{"formula": "Te12Ti3Zr", "sg": "Cm", "xc": "HSE06+D3(BJ)", "remark": "doubtful: it includes the strain energy of another functional's geometry", "energy of mixing from ZrTe3 and TiTe3 in the P21/m structure [meV/atom]": 7.287}
{"formula": "Zr3TiTe12", "sg": "Cm", "xc": "HSE06+D3(BJ)", "remark": "doubtful: it includes the strain energy of another functional's geometry", "energy of mixing from ZrTe3 and TiTe3 in the P21/m structure [meV/atom]": 6.067}